ScNi2Pt9CuZn3 (Pmmm, no. 47) | r²SCAN | density 15.83 g/cm³ | energy above competing phases 39 meV/atom | cohesive energy 5.09 eV/atom | states at Fermi level 0.48 per eV per atom